Computed values

Q: What does GGA-PBEsol give for Mo on B's site in zinc-blende BP in F-43m (charge +1, 2 unpaired electrons) (remark: from a small supercell, whose images affect the defect strongly)?
A: The distance between Mo and its 4 nearest P neighbours is 2.25 angstrom and the spring constant along the Mo–P axis for each of the 4 nearest P atoms is 16.7 eV/Å².

Task: estimate the r²SCAN result for rhenium at the silicon position in alpha-quartz SiO2 in P3221 (remark: this charge state isn't settled).
Answer: shortest Re–O bond length, q = -3 1.95 angstrom and rhenium displacement from the lattice site in the -3 charge state 0.76 angstrom

Task: estimate the ωB97M(2)//PBE0-D3(BJ) result for the gas-phase reaction GeMe3(StBu) → GeMe3(SH) + Me2C=CH2 (remark: not checked against measurements).
Answer: one-step activation enthalpy at 298 K 246.8 kJ/mol

Task: estimate the transition-state theory on ωB97M-V//r2SCAN+rVV10 result for the reaction N-H* + Hf(NEtMe)4 → N-Hf(NEtMe)3* + HNEtMe (Hf(NEtMe)4 = tetrakis(ethylmethylamido)hafnium) at a full inhibitor layer of acetylacetone (enol) (bound by Hacac + NH2* → C5H7O2* + NH3; 3.4 per nm²) on amorphous Si3N4, surface groups: 4.3 NH2/nm² + 4.3 NH/nm² (1.16 nm² cell, gas at 10 Pa) (remark: not checked against measurements; from a constrained structure, not a true saddle; its edge-sharing tetrahedra may be unusually reactive; one patch of a glass that a learned potential made; the slab has a lower form; with estimated vibrations).
Answer: log10 of the surface reaction rate constant relative to the adsorbed state, k in s⁻¹, T = 250 °C -59.8

Task: estimate the B3LYP-D4/C-PCM result for the fourth transition state in the aqueous cleavage of the Ti-O bond of Ti(OH)3-OTi(OH)3 (a cluster model of TiO2) by H2O2 (keeping its O-O bond) (3 further explicit waters, etchant at 1 mol/L, a path on which the metal first binds the new group; at this point: H transfer).
Answer: Ti-O bond distance (bond to the leaving group) 1.994 angstrom and abs(ν_imag) 672 cm-1

Q: What does HSE06 on r2SCAN+rVV10 geometries give for a Pca2_1 ZrO2 (101) slab in vacuum (8 cation layers) (polar axis c, with 1 × (NH2⁻ added on the positive face and H⁺ added on the negative face) per 37 Å² cell) (remark: not checked against measurements)?
A: The E_surf (mean of both faces, relative to the crystal and free NH3 at 0 K) is 1.30 J/m2, the total energy referenced to the bulk monoclinic (P21/c) crystal and isolated NH3 molecules at T = 0 K is 439.4 meV per cation, the parent-crystal ΔE vs. bulk monoclinic (P21/c) is 62.7 meV per cation and the E_ads per charge pair put on the faces of the bare film by taking up NH3 (negative if favourable) is -2.202 eV.

Q: What does r2SCAN ΔSCF give for the nearest metal to an H on metal at an O vacancy holding two H (charge 0) in amorphous mixed oxide of indium, gallium and zinc in the atomic proportions 4:1:1 (remark: not checked against measurements; a learned potential made the glass; most sites include a lasting rearrangement of the glass)?
A: The mean In 3d core-level binding-energy shift over 5 In sites (relative to the In mean in the defect-free film) is 0.00 eV, the ΔEB(In 3d) relative to the In average in the defect-free film (minimum of 5 In sites) is -0.54 eV, the In 3d chemical shift with respect to the average In 3d binding energy in the defect-free film, highest of 5 sites where that atom is indium is 0.32 eV and the 1σ of the In 3d CLS (N = 5 sites with In as that atom) is 0.33 eV.

Q: What does optB88-vdW//rev-vdW-DF2 give for SiH4 on (CH3)3CN-precovered Mo(110) (2.9 (CH3)3CN/nm²) (1.75 nm² cell) (remark: the same calculation in rev-vdW-DF2 missed its lab check on clean surfaces; it may split as it lands)?
A: The adsorption energy ΔE_ads (exothermic negative) is -2.10 eV.

Task: estimate the optB88-vdW//rev-vdW-DF2 result for the CHCCH adsorbate on the Ni/Si-terminated NiSi(111) slab with a pre-existing Si adlayer of 10.4 atoms nm⁻² (1.16 nm² cell) (remark: the same calculation in rev-vdW-DF2 missed its lab check on clean surfaces; the surface itself rearranges).
Answer: formation energy ΔEf with respect to gaseous CH4 and H2 3.24 eV and adsorption energy difference from the bare surface (positive if weaker) -0.05 eV

Q: What does HSE give for iron at the silicon position in 3C-SiC (in its lowest form at each charge) (remark: the spin is unsure; it may have changed its form; not checked against measurements)?
A: The defect level E(+1/0) − Ev in the most stable orientation, uniaxially stressed along [110] to -1% strain is 0.503 eV.

Task: estimate the r2SCAN+rVV10 result for Y,Si-codoped polar orthorhombic (Pca2_1) HfO2 with Y on 12.5% and Si on 6.25% of the cation sites and compensating vacancies on 3.12% of the O sites (stress-free, one quasi-random Hf26Y4Si2O62 cell, uniform polarization reversal with oxygen crossing the cation planes, through Pbcm) (remark: this method missed its lab check; the polar phase is strongly distorted; real films switch at far lower fields).
Answer: intrinsic coercive field for forward switching, from the steepest slope of the energy path 19.3 MV/cm and intrinsic coercive field from max. dE/dP along the path, backward switching 30.6 MV/cm

Task: estimate the rev-vdW-DF2 result for the reaction AlH2(N(CH3)2)* → AlH2* + N(CH3)2* on Al-terminated Al3Ti(110).
Answer: length of the breaking Al-N bond in the transition state 2.94 angstrom, ν‡ (magnitude of the imaginary frequency, fixed slab) 162 cm-1, net Bader charge of the adsorbate at the transition state -1.36 e and zero-point energy correction to the forward activation energy -0.05 eV

Task: estimate the r2SCAN ΔSCF on r2SCAN+rVV10 geometries result for a C atom (bonded to O and 2 C; one of 2 alike) of intact adsorbed acetylacetone (enol) on uncovered (111) face of copper (coverage 1.14 per nm²) (remark: its lab check passed, but had no case like this).
Answer: C 1s core-level binding energy relative to EF (calibrated against one experimental peak) 285.86 eV

Q: What does PBEsol on r2SCAN+rVV10 geometries give for a free-standing (100) film of 2 cation layers cut from body-centred tetragonal (P42/mnm) ZnO (indexed on a 5.5 × 5.5 × 3.3 Å cell, bare) (remark: not checked against measurements)?
A: The E_surf (mean of both faces) is 0.62 J/m2, the excess energy over wurtzite bulk (P63mc) is 406.5 meV per cation, the energy of the crystal that it was cut from relative to the bulk wurtzite (P63mc) phase is 61.9 meV per cation and the absolute vacuum-level difference between the two surfaces is 0.00 eV.

Q: What does HSE give for Fe on In's site in bixbyite In2O3 in Ia-3 (charge +1, spin 2, on the In site with 6 O at a mean 2.19 Å, about C2 symmetry, nucleus: In with 6 O at 2.16 to 2.32 Å, 3.81 Å from the atom with the most spin, mean of 2 alike) (remark: the isotropic part lacks core polarization)?
A: The smallest-magnitude principal component of the indium-115 hyperfine interaction is 10.2 MHz, the ¹¹⁵In A-tensor principal component (middle in magnitude) is 10.4 MHz and the ¹¹⁵In HFC tensor principal value of greatest magnitude is 11.9 MHz.

Q: What does r2SCAN-D4//ωB97X-D3(BJ) give for the gas-phase dissociative ionization e⁻ + Ge(CH2tBu)Cl3 → Ge(CH2tBu)Cl2⁺ + Cl + 2 e⁻ (remark: not checked against measurements)?
A: The thermochemical threshold at 0 K is 11.20 eV.